crystal, system, method, remark, result
"SiOCH model surface of methylated a-SiO₂ (2.8 Si-CH₃/nm², 1.4 OH/nm²)", "reaction RuCpEt(CO)2 → Ru(C5H5)Et(CO)* + CO (RuCpEt(CO)2 = dicarbonyl(cyclopentadienyl)(ethyl)ruthenium) at a full inhibitor layer of acetic acid (bound by AcOH + OH* → C2H3O2* + H2O; 0.7 per nm²), cell footprint 1.45 nm², gas pressure set to 10 Pa", transition-state theory on ωB97M-V//r2SCAN+rVV10, "not checked against measurements; from a constrained structure, not a true saddle; one patch of a glass that a learned potential made; the slab may have a lower form; with estimated vibrations", log10 of the rate constant of the reaction from the adsorbed state in s⁻¹ (250 °C) -6.2
a-Al₂O₃ with a surface OH coverage of 7.2 per nm², "reaction O-[C4H12NSi]* + WF6 → O-WF5* + [C4H12NSi]F at a full inhibitor layer of bis(dimethylamino)dimethylsilane (bound by SiMe2(NMe2)2 + H* → SiC4H12N* + C2H7N; 1.8 per nm²), less one molecule per cell,, cell footprint 1.11 nm², gas pressure set to 10 Pa", transition-state theory on rev-vdW-DF2//r2SCAN+rVV10, not checked against measurements; an unconfirmed saddle; one patch of a glass that a learned potential made; other bonds change too; the slab has a lower form; with estimated vibrations, log10 of the rate constant of the reaction from the adsorbed state in s⁻¹ (400 °C) 7.0
a-Si₃N₄ with 4.3 NH₂/nm² and 4.3 NH/nm², "reaction Ru(chd)(CO)3 → RuC9H8O3(NH2)* (in which the surface's Si-N bond parts, with what it took from the surface in brackets; Ru(chd)(CO)3 = tricarbonyl(1,3-cyclohexadiene)ruthenium) at a full inhibitor layer of acetylacetone (enol) (bound by Hacac + NH2* → C5H7O2* + NH3; 3.4 per nm²), less one molecule per cell,, cell footprint 1.16 nm², gas pressure set to 10 Pa", transition-state theory on optB88-vdW//r2SCAN+rVV10, not checked against measurements; a lower path may exist; its edge-sharing tetrahedra may be unusually reactive; one patch of a glass that a learned potential made; the slab has a lower form; with estimated vibrations, log10 of the rate constant of the reaction from the adsorbed state in s⁻¹ (250 °C) -5.8